DFT results

With DFT-PBEsol, we obtain for FeTe2Y6 (No. 189) a net magnetization of 0.05 μ_B/atom.

Calculations on Na4Se4Si (No. 114) with DFT-PBE yield a K0 of 16 GPa.

With r2SCAN+rVV10, we obtain for Cs3RbTe4 (No. 6) a crystallographic density Dx of 4.84 g/cm³, an energy relative to competing phases of 5 meV atom⁻¹ and an atomization energy per atom of 2.73 eV per atom.

Calculations on LiZnSbO4 (Imma) with DFT-r2SCAN yield a cell volume per atom of 11.0 Å3/atom.

With DFT-r2SCAN, we obtain for Ca3La3Sb4 (Pmc21) a formation energy per atom of -1.20 eV per atom.

With r2SCAN+U, we obtain for FeHfO3 (No. 9) a largest atomic magnetic moment of 3.39 μB, a magnetization of 0.00 T and an energetic preference for ferromagnetism over the lowest-lying alternative ordering of -22 meV per magnetic atom.

With DFT-HSE06, we obtain for tetragonal barium carbodiimide a calculated energy band gap of 3.81 eV.

Calculations on phosphorus(III) iodide (No. 160) with HSE06+D3 yield a calculated minimum direct energy gap of 2.52 eV, a crystallographic density Dx of 4.56 g/cm³ and an energy relative to competing phases of 14 meV atom⁻¹. When PI3 (hexagonal, P63) is measured, the density is 4.18 g/cm³ (X-ray density).

Calculations on As2Os2Sr (No. 139) with DFT-r2SCAN yield a shear modulus of elasticity of 34 GPa and a modulus of elasticity of 92 GPa.

Calculations on Ag2BaGeS4 (No. 121) with DFT-r2SCAN yield an electronic part of the relative permittivity at the r²SCAN level of 6.01.

With DFT-PBE, we obtain for HgNa3 (No. 225) a formation energy per atom of -0.15 eV per atom. As measured, HgNa3 (phase not stated) has a formation enthalpy of -46.9 kJ/mol.

With r2SCAN+rVV10, we obtain for vanadium(IV) oxychloride (No. 44) a largest atomic magnetic moment of 0.68 μB, a magnetization of 0.00 T and an energetic preference for ferromagnetism over the lowest-lying alternative ordering of -10 meV per magnetic atom.